{"compound": "BaBi2", "space_group": "P21/m", "method": "r2SCAN+rVV10", "⟨V_Bader⟩(Ba) [Å^3]": 29.2, "⟨V_Bader⟩(Bi) [Å^3]": 41.5}
{"compound": "Sr3TeSe2", "space_group": "No. 71", "method": "r2SCAN+rVV10", "elastic stiffness C44 [GPa]": 19.7, "elastic stiffness C55 [GPa]": 43.9, "elastic stiffness C66 [GPa]": 20.2}
{"compound": "SrLaMnFeO6", "space_group": "Cm", "method": "r2SCAN+U", "ρ [g/cm³]": 6.21}
{"compound": "SrMg3Au3", "space_group": "No. 176", "method": "DFT-r2SCAN", "N(EF) including spin-orbit coupling [per eV per atom]": 0.29}